{"formula": "hexagonal GaInO3", "case": "Re-on-Ga substitution, 1-in-6 replacement", "xc": "PET-OMat-S (machine-learned potential)", "substitution energy [eV]": 4.20}
{"formula": "Hf5Ge3", "sg": "P63/mcm", "case": "Ta-on-Hf substitution (15-fold site), 1-in-20 replacement", "xc": "r²SCAN", "length of lattice vector a [angstrom]": 7.950, "c [angstrom]": 5.521, "doped-site bond distance d_avg, averaged over the 15 nearest neighbours [angstrom]": 3.182, "lattice volume change on a per-atom basis [%]": -0.661}
{"formula": "InAlCdO4", "sg": "Imma", "xc": "HSE06", "ρ [g/cc]": 6.261, "mean NN distance [angstrom]": 2.001, "length of lattice vector a [angstrom]": 6.015, "unit-cell parameter b [angstrom]": 6.348, "c [angstrom]": 8.841, "mean bond length at the In site for 6-fold coordination [angstrom]": 2.156}
{"formula": "Ba2HgAsBi", "sg": "Cmc21", "xc": "HSE12", "calculated E_gap [eV]": 0.30}
{"formula": "Zn2CaRb2SeS3", "sg": "Cm", "xc": "r2SCAN+D4", "maximum phonon frequency at Γ (simulation cell) [1/cm]": 327.6, "mixing energy relative to Rb2CaZn2Se4 and Rb2CaZn2S4 in the C2/m structure [meV per atom]": -0.975}
{"formula": "GaIn4Mg5", "sg": "P4/mmm", "case": "neutral In-site vacancy (site 2 of 2), 40-atom cell, chemical potentials of the pure elements", "xc": "r2SCAN+D3(BJ)-ATM", "remark": "doubtful: it includes the strain energy of another functional's geometry", "formation energy E_f [eV]": 1.13}
{"formula": "HfNbNi2Si4", "sg": "P4mm", "xc": "HSE06", "remark": "doubtful", "cell volume per atom [Å³ per atom]": 14.2}
{"formula": "Co4Si5", "sg": "P21/m", "case": "Au-on-Co substitution (site 1 of 4), 1-in-16 replacement", "xc": "PET-OMat-S (machine-learned potential)", "substitution energy [eV]": 1.70}
{"formula": "AuTi2", "sg": "I4/mmm", "xc": "HSE06", "calculated E_gap [eV]": 0.00}
{"formula": "GaAl3Ni4Y8", "sg": "I4/mmm", "xc": "r²SCAN", "ρ [g/cc]": 5.349, "mean NN distance [angstrom]": 2.949, "length of lattice vector a [angstrom]": 6.899, "c [angstrom]": 14.31, "mean bond length at the Ga site for 14-fold coordination [angstrom]": 3.289, "mean bond length at the Al site for 14-fold coordination [angstrom]": 3.276}
{"formula": "BaCaIrZn6", "sg": "P3m1", "xc": "BLYP", "calculated E_gap [eV]": 0.00}
{"formula": "W3TaB4", "sg": "Cm", "xc": "r²SCAN", "electronic density of states near the Fermi level (within about 0.4 eV) [states/eV per atom]": 0.353, "mixing energy relative to WB and TaB in the Cmcm structure [meV per atom]": -9.921}